First-principles data

| compound | case | method | remark | result |
|---|---|---|---|---|
| amorphous In-Ga-Zn-O (In:Ga:Zn = 1:1:4) | In atom (bonded to 5 O at 2.12 to 2.37 Å), defect-free, quenched sample 3 | DFT-r2SCAN | such values missed their lab check, which had only other elements; a learned potential made the glass | ¹¹⁵In quadrupolar coupling constant C_Q -196 MHz; η$_Q$ 0.49 |
| amorphous In-Ga-Zn-O (In:Ga:Zn = 3:1:2) | In atom (with a share of the trapped electrons; neighbours O at 2.15, 2.27, 2.36 and 2.39 Å; nearest metal Zn at 2.91 Å; 2.65 Å from the defect) at interstitial H (charge -1; as a hydroxyl; nearest metals Zn at 2.3 Å, Zn at 2.5 Å, In at 2.6 Å, In at 2.6 Å and In at 2.9 Å) | HSE06 on r2SCAN geometries | such values missed their lab check, which had only other elements; a learned potential made the glass; it may ionize in a larger cell; metals trap two of the electrons, and in HSE06 such forms are almost never as stable as charge +1 | ¹¹⁵In quadrupolar coupling constant C_Q -223 MHz; η$_Q$ 0.41 |
| a-In-Ga-O (cation ratio In:Ga = 1:1) | In atom (with a share of the trapped electrons; neighbours O at 2.06, 2.20, 2.32, 2.38 and 2.46 Å; nearest metal In at 2.96 Å; 2.99 Å from the defect) at interstitial H (charge -1; as a hydroxyl; nearest metals In at 2.4 Å, In at 2.5 Å, Ga at 2.8 Å, In at 2.9 Å and In at 3.0 Å) | HSE06 on r2SCAN geometries | such values missed their lab check, which had only other elements; a learned potential made the glass; it may ionize in a larger cell; metals trap two of the electrons, and in HSE06 such forms are almost never as stable as charge +1; includes a lasting rearrangement of the glass | ¹¹⁵In quadrupolar coupling constant C_Q -367 MHz; η$_Q$ 0.57 |
| amorphous InGaZnO$_4$ quenched at 270 K/ps | In atom (bonded to 6 O at 2.13 to 2.34 Å), defect-free, quenched sample 1 | HSE06 on r2SCAN geometries | such values missed their lab check, which had only other elements; a learned potential made the glass; the sign means little, as η is near 1 | ¹¹⁵In quadrupolar coupling constant C_Q -77 MHz |
| amorphous In-Ga-Zn-O (In:Ga:Zn = 4:2:3) | In atom (bonded to 5 O and 1 H; to 5 O without the defect; 2.03 Å from the defect) at interstitial H (charge -1; as H on metal; nearest metals In at 1.8 Å, In at 2.0 Å, Ga at 2.1 Å, In at 2.6 Å and In at 3.5 Å) | HSE06 on r2SCAN geometries | such values missed their lab check, which had only other elements; a learned potential made the glass; usually not the lowest form at this charge | ¹¹⁵In quadrupolar coupling constant C_Q 148 MHz |
| amorphous In-Ga-Zn oxide (In:Ga:Zn = 2:1:1) | In atom (bonded to 6 O; 3.76 Å from the defect) at an O vacancy (charge +2; the missing O was bonded to 1 In and 2 Ga; nearest metals Ga at 2.3 Å, In at 2.5 Å, Ga at 2.6 Å, In at 3.1 Å and In at 3.6 Å) | DFT-r2SCAN | such values missed their lab check, which had only other elements; a learned potential made the glass | ¹¹⁵In quadrupolar coupling constant C_Q 280 MHz; η$_Q$ 0.29 |
| glassy In$_2$O$_3$ | In atom (bonded to 5 O at 2.06 to 2.27 Å), defect-free, quenched sample 3 | r2SCAN with semicore states | such values missed their lab check, which had only other elements; a learned potential made the glass | ¹¹⁵In quadrupolar coupling constant C_Q -182 MHz |
| amorphous In-Ga-Zn-O (In:Ga:Zn = 2:1:2) | In atom (bonded to 5 O; 2.64 Å from the defect) at interstitial H (charge +1; as a hydroxyl; nearest metals Zn at 2.5 Å, Zn at 2.5 Å, Zn at 2.5 Å, In at 2.6 Å and In at 2.7 Å) | HSE06 on r2SCAN geometries | such values missed their lab check, which had only other elements; a learned potential made the glass; the structure isn't a minimum in HSE06 | ¹¹⁵In quadrupolar coupling constant C_Q 263 MHz |
| amorphous In-Ga-Zn-O (In:Ga:Zn = 4:1:1) | In atom (neighbours O at 2.10, 2.11, 2.13 and 2.31 Å; H at 1.82 and 2.29 Å; nearest metal In at 3.17 Å; 1.82 Å from the defect) at an O vacancy holding two H (charge 0; as two H on metals; the missing O was bonded to 3 In and 1 Zn; nearest metals In at 2.1 Å, In at 2.1 Å, In at 2.1 Å, In at 3.3 Å and In at 3.8 Å) | DFT-r2SCAN | such values missed their lab check, which had only other elements; a learned potential made the glass; includes a lasting rearrangement of the glass | ¹¹⁵In quadrupolar coupling constant C_Q -233 MHz; η$_Q$ 0.44 |
| a-In-Zn-O (cation ratio In:Zn = 5:1) | In atom (bonded to 5 O; to 6 O without the defect; 2.96 Å from the defect) at an O vacancy holding one H (charge +1; as H on metal; the missing O was bonded to 4 In; nearest metals In at 2.0 Å, In at 2.2 Å, In at 2.8 Å, In at 3.0 Å and In at 3.6 Å) | LAK on r2SCAN geometries | such values missed their lab check, which had only other elements; a learned potential made the glass; the sign means little, as η is near 1 | ¹¹⁵In quadrupolar coupling constant C_Q 370 MHz |
| a-In-Zn-O (cation ratio In:Zn = 2:1) | In atom (bonded to 5 O at 2.12 to 2.15 Å), defect-free, quenched sample 2 | DFT-r2SCAN | such values missed their lab check, which had only other elements; a learned potential made the glass | ¹¹⁵In quadrupolar coupling constant C_Q -115 MHz; η$_Q$ 0.77 |
| amorphous In-Ga-Zn oxide (In:Ga:Zn = 5:1:3) | In atom (bonded to 5 O at 2.02 to 2.20 Å), defect-free, quenched sample 3 | HSE06 on r2SCAN geometries | such values missed their lab check, which had only other elements; a learned potential made the glass | ¹¹⁵In quadrupolar coupling constant C_Q -181 MHz |
| a-In-Zn-O (cation ratio In:Zn = 1:1) | In atom (bonded to 5 O; 3.76 Å from the defect) at an O vacancy holding two H (charge +2; as one H on metal and a hydroxyl; the missing O was bonded to 4 In; nearest metals In at 2.0 Å, In at 2.1 Å, In at 2.4 Å, In at 2.6 Å and In at 3.5 Å) | LAK on r2SCAN geometries | such values missed their lab check, which had only other elements; a learned potential made the glass | ¹¹⁵In quadrupolar coupling constant C_Q 179 MHz |
| amorphous In-Ga-Zn-O (In:Ga:Zn = 10:1:1) | In atom (bonded to 6 O; 3.31 Å from the defect) at an O vacancy (charge +2; the missing O was bonded to 4 In; nearest metals In at 2.1 Å, In at 2.3 Å, In at 2.7 Å, In at 2.9 Å and In at 3.2 Å) | DFT-r2SCAN | such values missed their lab check, which had only other elements; a learned potential made the glass; the sign means little, as η is near 1 | ¹¹⁵In quadrupolar coupling constant C_Q 75 MHz; η$_Q$ 0.92 |
| amorphous In-Ga-Zn-O (In:Ga:Zn = 5:1:6) | In atom (bonded to 5 O; to 6 O without the defect; 3.91 Å from the defect) at interstitial H (charge -1; as a hydroxyl; nearest metals Zn at 2.4 Å, Zn at 2.5 Å, In at 2.5 Å, Zn at 2.5 Å and In at 2.9 Å) | DFT-r2SCAN | such values missed their lab check, which had only other elements; a learned potential made the glass; metals trap two of the electrons, and in HSE06 such forms are almost never as stable as charge +1; includes a lasting rearrangement of the glass | ¹¹⁵In quadrupolar coupling constant C_Q 89 MHz; η$_Q$ 0.62 |
| a-In-Ga-O (cation ratio In:Ga = 3:1) | In atom (bonded to 5 O; 3.57 Å from the defect) at an O vacancy holding one H (charge +1; as H on metal; the missing O was bonded to 3 In; nearest metals In at 2.0 Å, In at 2.1 Å, In at 2.2 Å, In at 3.7 Å and In at 3.7 Å) | HSE06 on r2SCAN geometries | such values missed their lab check, which had only other elements; a learned potential made the glass | ¹¹⁵In quadrupolar coupling constant C_Q -282 MHz |